Simulation summary

At the ωB97M-V/SMD//B3LYP-D4 level, the third transition state in the aqueous cleavage of the Si-F bond of Si(OSiH3)(OH)2-F (a cluster model of fluorinated SiO2) by water (3 further explicit waters, in pure water, associative path; at this point: Si-F breaks) shows a Wiberg bond index of the Si–F bond to the leaving group of 0.18, an IAO charge on the central Si atom of 1.93 e and an IAO charge on the leaving F of -0.63 e.
At the r2SCAN-D4/SMD//B3LYP-D4 level, the aqueous cleavage of the Si-C bond of Si(OH)3-CH2SiH3 (a cluster model of SiC or SiCO) by HF2⁻ (4 further explicit waters, etchant at 1 mol/L, associative path) (remark: this method missed its lab check) shows a maximum Gibbs energy rise from the reactants or any minimum to a later transition state at 25 °C of 131.3 kJ/mol and a log10(k_Eyring/s⁻¹) per bond at 25 °C with 1 mol/L etchant of -10.2.
According to DFT-LDA, AlN in the wurtzite structure ((0001) film at 0% biaxial strain, lowest unconstrained path found for polarization reversal in 48 formula units) (remark: not checked against measurements) has an energy barrier for polarization reversal of 97.3 meV per formula unit.
At the r2SCAN ΔSCF level, a hydrogen–fluorine defect pair (H_i–F_i) in wurtzite gallium(III) nitride (charge 0, atom: N with 1 H at 1.01 Å, 3 Ga at 1.89 to 1.97 Å and 1 F at 2.31 Å, 1.0 Å from the defect) (remark: such values missed their lab check) shows a N 1s BE shift vs. pristine crystal of 0.51 eV, an initial-state contribution to the N 1s core-level shift relative to the perfect crystal of 0.03 eV and a screening contribution to the N 1s binding-energy shift with respect to the pristine crystal of 0.48 eV.
At the r2SCAN on r2SCAN+rVV10 geometries level, a substrate-free ZrO2 film with a thickness of 8 cation layers, cut parallel to the (011) plane of the polar Pca21 crystal (polar axis c, with 2 H2O taken up on each face and 1 × (H⁺ taken off on the positive face and H⁺ added on the negative face) per 38 Å² cell) (remark: not checked against measurements; sensitive to the arrangement of H) shows a vacuum level difference between the polar faces (positive minus negative) of 1.13 eV.
At the CCSD(T)//PBE0-D3(BJ) level, the gas-phase reaction Bi(NMe2)3 + HF → BiF(NMe2)2 + HNMe2 (remark: not checked against measurements; the saddle lies below the separated products; the reactants first form a complex; the barrier from the reactants' complex may be much higher) shows a single-step enthalpy barrier at 298 K from separated reactants of -57.1 kJ/mol.
At the RPBE//r2SCAN+rVV10 level, the reaction C5H14NSi* + H2O → SiMe3(NMe2) + OH* at a full inhibitor layer of (dimethylamino)trimethylsilane (bound by SiMe3(NMe2) → SiC5H14N* + ½ H2; 1.9 per nm²) on bare Ru(0001) slab (1.57 nm² cell) (remark: r2SCAN+rVV10 missed its lab check on layers' densities and losses) shows an energy barrier with respect to the adsorbed state of 0.97 eV, an ETS − E(separated reactants) of 1.21 eV, an energy of the adsorbed products relative to the separated reactants of 0.22 eV, a reaction energy between isolated reactants and isolated products of -0.86 eV, a reaction energy including product desorption, relative to the separated reactants, with the surface annealed of -0.93 eV and an E_des of the gaseous product of -1.08 eV.
According to harmonic transition-state theory on rev-vdW-DF2, HCOOH* → HCO* + OH* on Ir(111) precovered with 11.6 F atoms/nm² (1.03 nm² cell) (remark: this method missed its lab check on clean surfaces' barriers) has a log10(kf/s⁻¹) at 200 °C of 5.9, a log10(kf/s⁻¹) at 300 °C of 7.0, a log10(kf/s⁻¹) at 400 °C of 7.8 and a log10 of the reverse reaction rate per site in s⁻¹ at unit coverages and 300 °C of 9.8.
At the r²SCAN level, a single N-for-O substitution in a low-density model of amorphous InGaZnO4 at 5.24 g/cm³ (at an O site originally bonded to Ga at 1.81 Å, Ga at 1.86 Å, Zn at 2.00 Å, Fermi level at the conduction band minimum, against ½N2 and ½O2) (remark: a learned potential made the glass; not checked against measurements, and a related check on crystals missed; one site in one model; in a larger cell the conduction band may take its electrons) shows a formation energy in charge state -1 of 4.54 eV.
At the RPBE at r2SCAN's lattice level, B on Si's site next to F on O's site in HfSiO4 [I41/amd] (charge 0, Cs symmetry, local vibrational mode: the 2nd highest of 3) (remark: its lab check passed, but had no case like this; may lie within the host's longitudinal optical band) shows a harmonic wavenumber of 1134 cm-1.
According to optB88-vdW//rev-vdW-DF2, the reaction ZnCl2* → ZnCl* + Cl* on Rh(111) precovered with 11.9 Zn per nm² (1.01 nm² cell) (remark: the same calculation in rev-vdW-DF2 missed its lab check on clean surfaces' barriers; the surface itself rearranges; the clean surface's value is doubtful) has a transition-state destabilization relative to the clean surface, both energies referenced to the gas (positive = less stable) of -1.17 eV.
At the DLPNO-CCSD(T)/CBS//B3LYP-D4 plus ωB97M-V/SMD solvation level, the aqueous reaction H2O2 + SiH(GeH3)3 → H2O + SiH(GeH3)2(OGeH3) (undissociated molecules at 1 mol/L in pure water, no explicit solvent) (remark: checked against only a few measurements) shows a Gibbs free energy of reaction at 25 °C of -414.5 kJ/mol.
According to r²SCAN, interstitial H near the interface of amorphous Al2O3 on amorphous InGaZn4O7 (4.5 Å into the amorphous Al2O3 from interface 1, bonded to 1 O at charge +1, bonded to 2 Al at charge -1) (remark: one site in one model; shallow levels aren't counted) has a stable charge state q for any EF in the a-InGaZn4O7 gap of 1 e.
According to ωB97M-V//ωB97X-D3(BJ), the gas-phase dissociative ionization e⁻ + GeH2(OMe) → GeH2⁺ (as loosely held pieces) + OCH3 + 2 e⁻ (remark: not checked against measurements) has a thermochemical threshold at 0 K of 11.25 eV.
At the r2SCAN-D4//ωB97X-D3(BJ) level, the gas-phase dissociative electron attachment e⁻ + Rh(thd)(CO)2 → Rh(CO)2 + thd⁻ (thd: 2,2,6,6-tetramethyl-3,5-heptanedionato) (remark: not checked against measurements) shows a thermochemical threshold at 0 K of 1.52 eV.
At the r2SCAN+rVV10 with PBEsol's Born charges and ε∞ level, perovskite-phase SrTiO3 with 1 magnesium substituted for titanium and 1 oxygen vacancy for every 4 formula units (lowest arrangement found, stress-free, space group Pm, pseudocubic axes a ≤ b ≤ c, single domain at 0 K and fixed strain) (remark: this method missed its lab check; a very soft mode makes the permittivity uncertain along one axis; the cell is polar, so this may be a frozen ferroelectric's response; omits the quantum motion that keeps real SrTiO3 non-polar) shows a mean static relative permittivity of 146, a static κ along the a axis of 91.7, a static relative permittivity along the b axis of 66.3 and a static relative permittivity along the c axis of 280.
According to PBEsol on rescaled r2SCAN geometries, a free-standing (100) slab, 0.64 nm thick, of cubic titanium mononitride [Fm-3m] (3 atomic layers, with 5.6 H atoms/nm² adsorbed in an ordered layer on the top face, 300 K, current along [001]) (remark: not checked against measurements) has a ballistic-limit G/W (chemical potential shift Δμ = -0.2 eV) of 7.17 G₀/nm, a ballistic-limit G/W (chemical potential shift Δμ = -0.1 eV) of 7.05 G₀/nm, a ballistic-limit G/W (chemical potential shift Δμ = +0.1 eV) of 7.16 G₀/nm and a ballistic-limit G/W (chemical potential shift Δμ = +0.2 eV) of 8.05 G₀/nm.
At the harmonic transition-state theory on optB88-vdW//rev-vdW-DF2 level, the reaction cyclo[CH2CH2CH2CHCHCH]* → chd* + H* on Si-terminated C49-TiSi2(021) (axes a < c < b) (chd: 1,3-cyclohexadiene) (remark: the same calculation in rev-vdW-DF2 missed its lab check on barriers; the surface itself rearranges) shows a log10(kf/s⁻¹) at 200 °C of 3.5, a log10(kf/s⁻¹) at 300 °C of 5.4 and a log10(kf/s⁻¹) at 400 °C of 6.7.
At the rev-vdW-DF2 level, the reaction CoCl* → Co* + Cl* on Co(0001) (remark: the saddle has no imaginary mode on a rigid slab) shows a cobalt-chlorine distance in the activated complex (bond being broken) of 3.10 Å, a transition-state net Bader charge of the adsorbate of -0.41 e and a ZPE correction to the forward barrier of -0.01 eV.
According to ωB97M-V/SMD//B3LYP-D4 with no outer waters, Ru(C7H4O3)(H2O)4⁺ (aq) (octahedral, doublet, ligand bound by 1 carboxyl O and 1 phenolic O; ligand, in any protonation state: salicylate) has a HOMO energy of -8.463 eV, an ε_LUMO (orbital may be diffuse) of -0.913 eV, a solvation free energy (continuum model) of -414.2 kJ/mol and a molecular dipole moment referenced to the center of mass of 18.91 D.
According to PBE0-D3(BJ)//ωB97X-D3(BJ), the gas-phase ion-pair formation e⁻ + NiCl2(NCMe) → NiCl(NCMe)⁺ + Cl⁻ + e⁻ (NCMe: acetonitrile) (remark: not checked against measurements) has a thermochemical threshold at 0 K of 7.10 eV.
According to r²SCAN, an O atom (bonded to 2 In and 1 Ga; 3.47 Å from the defect) at interstitial H (charge +1; as a hydroxyl; nearest metals Ga at 2.3 Å, Ga at 2.5 Å, In at 2.7 Å, In at 3.1 Å and In at 3.3 Å) in amorphous In-Ga-O with In:Ga = 2:1 (remark: not checked against measurements; a learned potential made the glass; includes a lasting rearrangement of the glass; without the cell's charged background, about 0.2 eV higher per unit of positive charge; with the core hole its sign may differ) has an O 1s binding energy shift without final-state effects, relative to the O average in the defect-free film of -0.34 eV and an initial-state ΔBE(O 1s) vs. the same atom without the defect of -0.21 eV.
At the HSE level, defect complex of an oxygen vacancy and an added chlorine atom near the a-Al2O3/a-InGaZnO4 heterointerface (6.4 Å into the amorphous InGaZnO4 from interface 1) (remark: one site in one model) shows a net spin polarization N↑ − N↓ in charge state +2 of 1 Bohr magnetons, a shortest bond length of the Cl atom, to Zn, charge state +2 of 2.462 Å, an IAO charge of the Cl atom, charge state +2 of -0.28 e and a maximum on-site spin moment from Hirshfeld partitioning, on O, charge state +2 of 0.68 Bohr magnetons.
According to HSE, an undercoordinated C atom with three Si neighbours near the interface of 4H-SiC/SiO2 on the polar faces of the 4H-SiC (0.8 Å into the 4H-SiC from interface 2, the C face, (000-1), of 4H-SiC against SiO2, total charge 0, reaction: C• + H2 → C-H + H) (remark: one path at one site in one model; the H2 is bound to the site; the released atom ends up bonded, not free; this method missed its lab check) has an initial-state energy relative to the isolated neutral dangling bond and gas-phase H2 of 1.14 eV, an energy of the reaction-path end point relative to the neutral dangling bond and H2 at infinite separation of 0.16 eV and a reaction energy for infinitely separated reactants and products of 0.19 eV.